First-principles data

2H-silicon carbide(11-20), d_slab = 4.6 Å, hydrogen termination; PBE+D3; electron affinity 1.85 eV
yttrium orthoaluminate (YAlO₃) (space group R-3c), (11-20) surface plane, film thickness 5.3 Å; HSE06@PBE; electron affinity 1.99 eV